Computed values

hydrogenated a-SiCN containing 39 atom % H (Si₃₆N₂₂C₂₈H₅₄ supercell), reaction Si-H + H2S → Si-SH + H2 of one molecule with one Si-H bond, at one 1.49 Å bond picked as typical, with the attacked Si bonded to H at 1.49, N at 1.74, N at 1.75 and C at 1.88 Å, and the leaving H to 1 Si / r2SCAN on r2SCAN+rVV10 geometries (remark: the same calculation in r2SCAN+rVV10 missed its lab check on reaction energies; the glass is a bond-switching model) / ΔE_r (free gas + empty glass → reacted glass + free gaseous byproduct, < 0 if favorable): -0.14 eV
Mo-site In in free-standing 2H-MoS₂ single layer / HSE06 (remark: such sites, shapes and spins missed their lab check) / d_NN(In–S), q = +1: 2.55 Å / Bader charge on In (q = +1): 1.35 e / d_NN(In–S), q = 0: 2.56 Å / Bader charge on In (q = 0): 1.37 e / d_NN(In–S), q = -1: 2.55 Å / Bader charge on In (q = -1): 1.40 e